Calculated properties

PBEsol run on RhSi in Pnma, no. 62, randomly distributed Si vacancies, 12.0 per 100 lattice sites, or 24% of the Si sites (remark: the lattice partly rebuilt itself on relaxing; a cell changed shape, which a film might not allow; not fully relaxed) finished: typical nearest-neighbor distance d(Si–Si) = 2.67 Å, typical d_NN(Si→Rh) = 2.34 Å, typical nearest-neighbor distance d(Rh–Rh) = 2.77 Å